Calculated properties

Calculations on a silicon-for-lanthanum substitution complexed with a nitrogen-for-oxygen substitution in hexagonal La2O3 (charge +3, spin 1/2, on the O site with 4 La at a mean 2.39 Å, about C1 symmetry, nucleus: Si with 3 O at 1.63 to 1.64 Å and 1 N at 1.82 Å, part of the defect, 1.82 Å from the atom with the most spin) with r2SCAN on HSE06 geometries yield an atomic spin population (Voronoi partitioning) of 0.004 electrons.

With r2SCAN+rVV10, we obtain for 12.5 cat% Y-doped polar orthorhombic HfO2 (Pca21) with charge-compensating vacancies on 3.12% of the oxygen sites and dopants sequentially filling neighboring cation layers perpendicular to the c axis (Hf28Y4O62 cell, zero applied stress, homogeneous P reversal with polar → spacer and spacer → polar layer transformation) (remark: a more distorted form of the stress-free polar phase is lower) an average relative displacement of anions and cations on polarization reversal of 0.486 Å and a path-averaged Z* per anion of -1.93 e.

With binary-encounter-Bethe (BEB) theory on G0W0 levels//ωB97X-D3(BJ), we obtain for gaseous Ru(NH2)2 (name: diamidoruthenium) (remark: not checked against measurements; a ground state's spin is unsure) a Maxwellian-averaged ionization rate coefficient at an electron temperature of 2 eV of 1.2e-15 m³/s, a Maxwellian-averaged ionization rate coefficient at an electron temperature of 3 eV of 6.3e-15 m³/s, a Maxwellian-averaged ionization rate coefficient at an electron temperature of 5 eV of 2.9e-14 m³/s and a Maxwellian-averaged ionization rate coefficient at an electron temperature of 10 eV of 1.2e-13 m³/s.

Calculations on a single In adatom on bare ZrN(100) with r2SCAN+rVV10 (remark: the program warned about an electronic state) yield a shortest distance to an N atom at the most stable adsorption site of 2.32 Å, an adatom height at the lowest-energy site, relative to the outermost atom of the clean surface of 2.16 Å, a Bader charge at the lowest-energy site of -0.43 e and a size of the adatom's Hirshfeld spin moment at its lowest-energy binding site of 0.00 Bohr magnetons.

With HSE06 hybrid DFT, we obtain for the oxygen interstitial (O_i) in the vicinity of the SiO2–4H-SiC(1-100) interface (z = 0.1 Å into a-SiO2 (z = 0 at interface 2), nearest bonded atoms 3 Si at q = +2 and 2 Si at q = -2) (remark: one site in one model; the defect moves or rebonds away from this site; this method missed its lab check) an isotropic C-13 HFC of the atom with the most spin, q = +1 of 107.9 MHz.

With RPBE//r2SCAN+rVV10, we obtain for the reaction C (second layer) + Si (top layer) → C (top layer) + Si (second layer) (direct exchange between the top two layers; the two bonded atoms swap places directly, with no adatom or vacancy to help) on clean Si(001)-2×1, strained by +3.0% in its plane (2.51 nm² cell) (remark: not checked against measurements; a bare dimer is flat rather than buckled in some state; on this stretched face a flat dimer may be lower; the reference surface relaxed to a lower form; the surface rearranged as it relaxed) a reaction energy (negative = exothermic) of -0.46 eV.

Calculations on the exchange reaction SiHCl3(g) + GeH4(g) → SiH2Cl2(g) + GeH3Cl(g) with transition-state theory with Eckart tunneling on ωB97M-V//ωB97X-D3(BJ) (remark: not checked against measurements) yield a log10 of the high-pressure-limit rate constant (cm³ molecule⁻¹ s⁻¹) at 100 °C of -41.0, a log10 of the high-pressure-limit rate constant (cm³ molecule⁻¹ s⁻¹) at 200 °C of -35.1, a log10 of the high-pressure-limit rate constant (cm³ molecule⁻¹ s⁻¹) at 300 °C of -31.1 and a log10 of the high-pressure-limit rate constant (cm³ molecule⁻¹ s⁻¹) at 400 °C of -28.4.

Calculations on an O atom (bonded to 3 In; 3.11 Å from the defect) (the higher in shift of 2 such) at an O vacancy with one H 2.6 Å away (charge -1; as H on metal; the missing O was bonded to 1 In, 1 Ga and 1 Zn; the metals nearest to the vacant site are In at 1.5 Å, Ga at 1.6 Å, Ga at 2.6 Å, Ga at 3.5 Å and Ga at 3.6 Å) in amorphous form of InGaZnO4 with r2SCAN meta-GGA (remark: not checked against measurements; a learned potential made the glass; the structure isn't a minimum in HSE06; metals trap two of the electrons, and in HSE06 such forms are almost never as stable as charge +1; without the cell's charged background, about 0.2 eV higher per unit of positive charge; with the core hole its sign may differ) yield an initial-state contribution to the O 1s binding energy shift from the average over O atoms in the defect-free film of -0.50 eV and an initial-state chemical shift of the O 1s XPS binding energy from the same atom's defect-free value of -0.08 eV.

Calculations on the gas-phase ligand exchange Ru(Me-amd)2(CO)2 + SiH(CH3)3 → RuH(Me-amd)(CO)2 + Si(CH3)3(N(C(CH3)(NCH3))(CH3)) (Me-amd: N,N'-dimethylacetamidinate) with PW6B95-D3(BJ)//ωB97X-D3(BJ) (remark: not checked against measurements; part of the path wasn't followed, so the barrier may be higher) yield an enthalpy barrier at 298 K with respect to the free reactants on the singlet potential energy surface of 83.2 kJ mol⁻¹.

With DFT (PBEsol), we obtain for monolayer α-In2Se3-type AlInS3 whose planes run S, Al, S, In, S from the bottom (energy zero: polar form, fourfold metal down, structure: polarization reversed, lattice relaxed for this structure) (remark: not checked against measurements) a relative energy (polar phase set to zero) of 84.81 meV per 5-atom cell.

With r2SCAN meta-GGA, we obtain for a mercury-for-aluminum substitution in sapphire (Al2O3) (total magnetization (μB): 2 for q = +1, 1 for q = 0) (remark: such values missed their lab check) a Franck–Condon relaxation energy in charge state +1 after a vertical transition from charge state 0 of 0.85 eV, a S (q = +1, from the q = 0 geometry) of 18, an effective phonon energy ħΩ in charge state +1, along the +1/0 configuration coordinate of 31 meV, a Franck–Condon relaxation energy in charge state 0 after a vertical transition from charge state +1 of 0.92 eV, a S (q = 0, from the q = +1 geometry) of 20 and an effective phonon energy ħΩ in charge state 0, along the +1/0 configuration coordinate of 32 meV.

With r2SCAN meta-GGA, we obtain for an O atom (bonded to 3 In and 1 Ga; 2.98 Å from the defect) at an O vacancy (charge +2; the missing O was bonded to 1 In, 1 Ga and 1 Zn; nearest metals Zn at 2.3 Å, In at 2.4 Å, Ga at 2.6 Å, In at 3.0 Å and In at 3.2 Å) in a-InGaZnO (In:Ga:Zn = 2:3:1) (remark: not checked against measurements; a learned potential made the glass; includes a lasting rearrangement of the glass; without the cell's charged background, about 0.2 eV higher per unit of positive charge; with the core hole its sign may differ) an initial-state contribution to the O 1s binding energy shift from the average over O atoms in the defect-free film of 1.21 eV and an initial-state chemical shift of the O 1s XPS binding energy from the same atom's defect-free value of 0.22 eV.

Calculations on the Cl-N pair (Cl off-centre on a vacant Ru site and interstitial N) in Ru [P63/mmc] (96-site supercell, 2.50 Å apart, sharing no host neighbours, Cl beside 3 Ru, N beside 5 Ru) with RPBE on rescaled r2SCAN geometries (remark: not checked against measurements; may include binding to the vacancy beside Cl; the interaction reaches far, so further shells and periodic images may matter) yield a binding energy (positive for attraction) of 0.972 eV.

Calculations on Ag on Sb's site in orthorhombic Sb2Se3 [Pnma] (on the 4c site with 6 Se neighbours at a mean 2.95 Å) with r2SCAN+rVV10 (remark: the spin is unsure) yield a number of unpaired electrons per defect of charge +1 of 1 and a local magnetic moment on the Ag atom in charge state +1, within its PAW sphere of 0.11 Bohr magnetons.

With r2SCAN molecular dynamics, we obtain for a struck N lattice atom in BN (h-BN structure, bonded to 3 B, 192-atom cell, 0 K, r2SCAN+rVV10 lattice parameters, PKA direction [-0.1 -0.52 0.62 1] in four-index notation, 77° off-bond, 1.2 Å impact parameter on the B atom 3.0 Å ahead) (remark: not checked against measurements) a TDE for any surviving defect of 23.7 eV and a threshold displacement energy for Frenkel pair formation (not necessarily involving the struck atom) of 23.7 eV.

Calculations on a scandium-for-molybdenum substitution in 3R-MoS2 with HSE06 + a hydrogenic model with r2SCAN's band mass (remark: less sure for a partly filled d or f shell; not checked against measurements) yield an acceptor ionization energy (0/−) of 0.08 eV and a (0/−) acceptor level below the conduction band of 1.21 eV.

With r2SCAN+rVV10//rev-vdW-DF2, we obtain for an adlayer of TiCp on Si/Ti-terminated C54-TiSi2(131) (axes a < b < c) (supercell area of 1.84 nm²) (remark: not checked against measurements) an integral formation energy per adsorbate at 0.5 nm⁻², Ti(s)/CH4(g)/H2(g) references of 3.89 eV, an integral formation energy per adsorbate at 1.1 nm⁻², Ti(s)/CH4(g)/H2(g) references of 3.90 eV, an integral formation energy per adsorbate at 1.6 nm⁻², Ti(s)/CH4(g)/H2(g) references of 3.89 eV and an integral formation energy per adsorbate at 2.2 nm⁻², Ti(s)/CH4(g)/H2(g) references of 3.89 eV.

Calculations on an aluminum monovacancy in AlAs (total magnetization (μB): 1 for q = -2, 0 for q = -3) with DD-r2SCAN + one-dimensional multiphonon theory with HSE06 coupling (remark: such values missed their lab check badly, and real capture can be far faster) yield a σn (direct multiphonon, 300 K, q = -2) of 1.6e-21 cm².

Calculations on a nitrogen-for-oxygen substitution in HfO2 [#29] (3-fold Hf-coordinated O site, mean distance 2.10 Å, total magnetic moment 1 μB for q = +2 and 0 μB for q = +1, metastable configuration for q = +2) with HISS (remark: such values missed their lab check) yield a photon energy of vertical emission on electron capture at charge +2, if radiative of 3.32 eV, a vertical photoionisation energy for electron release from charge state +1 of 6.35 eV, a vertical emission energy for radiative capture of a hole by the defect in charge state +1 of 0.62 eV and a vertical hole photoionization energy of the defect in charge state +2 of 3.64 eV.

With r2SCAN + transition-state theory with a kT/h prefactor, we obtain for a Si dangling bond back-bonded to three O atoms near the Si(001)/SiO2 interface, model 3 (3.6 Å into the amorphous SiO2 from interface 2, total charge 0, reaction: Si-H + NH3 → Si-NH2 + H2) (remark: one path at one site in one model; the reactants have a lower arrangement; not checked against measurements) a log₁₀ of the forward reaction rate (s⁻¹) including zero-point energy at 125 °C of -2.4 and a log₁₀ of the forward reaction rate (s⁻¹) including zero-point energy at 400 °C of 4.1.

With RPBE//rev-vdW-DF2, we obtain for the reaction Al(CH3CH(CH2)CH3)Cl* → Al(CH3CH(CH2)CH3)* + Cl* on Al-terminated NiAl(100) an intrinsic activation energy of the surface step, from the adsorbed reactant of 0.07 eV.

With HSE06 on r2SCAN geometries, we obtain for an O atom (bonded to 3 In; 3.43 Å from the defect) at an O vacancy with one H 2.5 Å away (charge -1; as H on metal; the missing O was bonded to 4 In; the metals nearest to the vacant site are In at 1.9 Å, In at 2.0 Å, In at 2.0 Å, In at 2.4 Å and In at 3.7 Å) in a-InGaZnO (In:Ga:Zn = 4:1:1) (remark: such values missed their lab check; a learned potential made the glass; the structure isn't a minimum in HSE06; it may ionize in a larger cell; metals trap two of the electrons, and in HSE06 such forms are almost never as stable as charge +1; includes a lasting rearrangement of the glass) a ¹⁷O quadrupolar coupling constant C_Q of 6.58 MHz.

With DLPNO-CCSD(T)/CBS//B3LYP-D4 plus ωB97M-V/SMD solvation with no outer waters, we obtain for the reaction [CrO2(OH)2] + C4H6O6 ⇌ [CrO2(C4H5O6)(OH)] + H2O in aqueous solution (ligand, in any protonation state: L-tartrate) (remark: not checked against measurements, and ωB97M-V/SMD's mean absolute error on binding constants is 9.3 log units; a large T1 diagnostic) a decadic logarithm of Keq at 25 °C of -0.6.

Calculations on the gas-phase silylation Hf(N(CH3)2)3Cp + Si2H6 → Hf(N(CH3)2)2(SiH3)Cp + SiH3N(CH3)2 with transition-state theory with Eckart tunneling on PW6B95-D3(BJ)//ωB97X-D3(BJ) (remark: not checked against measurements) yield a log10 of the high-pressure-limit rate constant (cm³ molecule⁻¹ s⁻¹) at 100 °C of -26.0, a log10 of the high-pressure-limit rate constant (cm³ molecule⁻¹ s⁻¹) at 200 °C of -24.2, a log10 of the high-pressure-limit rate constant (cm³ molecule⁻¹ s⁻¹) at 300 °C of -22.9 and a log10 of the high-pressure-limit rate constant (cm³ molecule⁻¹ s⁻¹) at 400 °C of -22.0.